r²SCAN run on Sc6Zn2ON (space group #225) finished: electrons per atom (filled shells, N 2p) = 4.2, band centre from the Fermi level (filled shells, N 2p) = -4.59 eV
r2SCAN+rVV10 run on Rb2CaYbSb2 (space group #115) finished: electrons per atom (filled shells, Rb 4p) = 6.0, band centre from the valence band top (filled shells, Rb 4p) = -13.22 eV, electrons per atom (filled shells, Yb 5d) = 1.6, electrons per atom (filled shells, Yb 4f) = 13.9, band centre from the valence band top (filled shells, Yb 4f) = -0.03 eV, electrons per atom (filled shells, Sb 5s) = 1.6
r²SCAN run on Sc2Rh4Ir2C (space group #139) finished: electrons per atom (filled shells, Sc 3d) = 1.8, band centre from the Fermi level (filled shells, Sc 3d) = -2.62 eV, electrons per atom (filled shells, Rh 4d) = 8.2, band centre from the Fermi level (filled shells, Rh 4d) = -2.85 eV, electrons per atom (filled shells, Ir 5d) = 7.8, band centre from the Fermi level (filled shells, Ir 5d) = -3.05 eV
r²SCAN run on Ti2Mn2CoIrGe2 (space group P-4m2) finished: electrons per atom (filled shells, Ir 5d) = 8.0, band centre from the Fermi level (filled shells, Ir 5d) = -4.16 eV, electrons per atom (filled shells, Ge 4s) = 1.3, band centre from the Fermi level (filled shells, Ge 4s) = -10.51 eV, electrons per atom (filled shells, Ge 4p) = 3.1, band centre from the Fermi level (filled shells, Ge 4p) = -4.87 eV
r²SCAN run on EuNi2Si2 (space group #139) finished: electrons per atom (filled shells, Si 3p) = 2.9, band centre from the Fermi level (filled shells, Si 3p) = -3.32 eV
r²SCAN run on PtCu4Au4 (space group I4/mmm) finished: electrons per atom (filled shells, Pt 5d) = 9.3, band centre from the Fermi level (filled shells, Pt 5d) = -2.90 eV, electrons per atom (filled shells, Cu 3d) = 9.8, band centre from the Fermi level (filled shells, Cu 3d) = -2.38 eV, electrons per atom (filled shells, Au 5d) = 9.7, band centre from the Fermi level (filled shells, Au 5d) = -4.66 eV
r2SCAN+rVV10 run on Cs4Y3NpSe8 (space group #166) finished: electrons per atom (filled shells, Se 4p) = 4.9, band centre from the valence band top (filled shells, Se 4p) = -2.68 eV
r²SCAN run on Cu2MgSiSe3S (space group #8) finished: electrons per atom (filled shells, Cu 3d) = 9.8, band centre from the valence band top (filled shells, Cu 3d) = -1.70 eV, electrons per atom (filled shells, Si 3p) = 2.2, electrons per atom (filled shells, Se 4p) = 4.9, band centre from the valence band top (filled shells, Se 4p) = -3.65 eV, electrons per atom (filled shells, S 3p) = 4.9
r²SCAN run on Sc3Pd4Ge4 (space group Immm) finished: electrons per atom (filled shells, Ge 4p) = 3.1, band centre from the Fermi level (filled shells, Ge 4p) = -3.34 eV
r2SCAN+U+rVV10 run on NiSnF4 (space group #5) finished: electrons per atom (filled shells, Ni 3d) = 8.1, band centre from the valence band top (filled shells, Ni 3d) = -2.70 eV, electrons per atom (filled shells, Sn 5s) = 1.7, band centre from the valence band top (filled shells, Sn 5s) = -3.63 eV, electrons per atom (filled shells, Sn 5p) = 0.9, band centre from the valence band top (filled shells, Sn 5p) = -3.91 eV
r²SCAN run on LaFeC (space group #12) finished: electrons per atom (filled shells, La 5d) = 2.2, band centre from the Fermi level (filled shells, La 5d) = -2.31 eV, electrons per atom (filled shells, La 4f) = 0.2, band centre from the Fermi level (filled shells, La 4f) = -1.97 eV, electrons per atom (filled shells, Fe 3d) = 6.7, band centre from the Fermi level (filled shells, Fe 3d) = -2.74 eV
r²SCAN run on NaAm(CO3)2 (space group Pmc21) finished: electrons per atom (filled shells, Am 6d) = 1.1, band centre from the valence band top (filled shells, Am 6d) = -5.39 eV, electrons per atom (filled shells, Am 5f) = 6.2, band centre from the valence band top (filled shells, Am 5f) = -0.55 eV, electrons per atom (filled shells, C 2p) = 1.4, band centre from the valence band top (filled shells, C 2p) = -7.35 eV